| Crystal | Symmetry | System | Method | Bulk modulus [GPa] |
|---|---|---|---|---|
| HgZnS<sub>2</sub> | No. 156 | - | Stillinger-Weber (force field) | 87 |
| Y<sub>2</sub>Ag<sub>2</sub>MgSn | No. 156 | (1+1) SL | PET-MAD-S 1.6 (machine-learned potential) | 63 |